Computed values

Within harmonic transition-state theory on r²SCAN+rVV10//rev-vdW-DF2, AlH(CH$_{3}$)$_{2}$* + IrF$_{6}$* -> AlH(CH$_{3}$)$_{2}$F* + IrF$_{5}$* on Al/Ir-terminated IrAl (110) (remark: the same calculation in rev-vdW-DF2 missed its lab check on barriers; a bond is so stretched that an adsorbate may be little more than its pieces; the barrier may be far too high, as the path may not begin at the reactant's lowest pose; the saddle is mainly another motion than the bond's breaking; further bonds break past the saddle) is found to have a log10 of the backward rate constant in site⁻¹ s⁻¹ at 300 °C and unit coverages of -19.6.
Within harmonic transition-state theory on RPBE//rev-vdW-DF2, *NH$_{3}$ + *O → *NH$_{2}$ + *OH on Cu(111) is found to have a log10 of the backward rate constant in site⁻¹ s⁻¹ at 300 °C and unit coverages of 10.4.